First-principles data

formula  system  theory  remark  isotropic ¹⁷O hyperfine coupling [MHz]  principal ¹⁷O hyperfine value (smallest in size) [MHz]  principal ¹⁷O hyperfine value (middle in size) [MHz]  principal ¹⁷O hyperfine value (largest in size) [MHz]
amorphous InGaZnO4  O atom (neighbours Ga at 1.86 Å (which has 4 O), In at 2.22 Å (4 O), In at 2.25 Å (6 O); 2.78 Å from the defect) at an O vacancy (charge +1; the missing O was bonded to 2 In and 2 Zn; nearest metals In at 2.1 Å, Zn at 2.4 Å, In at 2.4 Å, Zn at 2.8 Å and Zn at 3.8 Å)  HSE06 on r²SCAN geometries  not checked against measurements; a learned potential made the glass; it may ionize in a larger cell; this form is never the stable one in HSE06  -147  -138  -139  -164